Computed values

1. tetragonal Nb5Te2 in I4/mmm: r²SCAN+rVV10 (remark: doubtful: it includes the strain energy of another functional's geometry) E_form -0.3 eV atom⁻¹